Simulation summary

[r2SCAN meta-GGA] Pt9YCa2 (space group C2/m, No. 12), Sc substituting for Ca (Sc_Ca), 1 in 6: ΔE_sub = -0.06 eV
[r2SCAN+SOC] Ta5B2Ge (space group Fmmm, No. 69), Nb substituting for Ta (Nb_Ta) (4-fold site), 1 in 20 (remark: doubtful: it includes the strain energy of another functional's geometry): ΔE_sub = 0.00 eV
[MACE-MPA-0 (machine-learned potential)] PtIr3 (space group C2/m, No. 12), Pd substituting for Pt (Pd_Pt), 1 in 9: ΔE_sub = 0.00 eV
[r2SCAN meta-GGA] VTiS3 (space group P21/m, No. 11), Se substituting for S (Se_S) (4-fold site), 1 in 18: ΔE_sub = 0.59 eV
[GGA-PBEsol] TiAl3-type InPd3, Au substituting for In (Au_In), 1 in 8 (remark: doubtful): ΔE_sub = 1.63 eV
[GGA-PBEsol] TlCaTeI, Se substituting for I (Se_I) in a sheet, 1 in 9: ΔE_sub = 1.94 eV
[r2SCAN+rVV10] ZnSn7O8 (space group Amm2, No. 38), Pb substituting for Sn (Pb_Sn) (site 2 of 5), 1 in 14: ΔE_sub = 0.26 eV
[HSE06 hybrid DFT] InCa3NSb2 (space group Immm, No. 71), Si substituting for Sb (Si_Sb), 1 in 10: ΔE_sub = 2.28 eV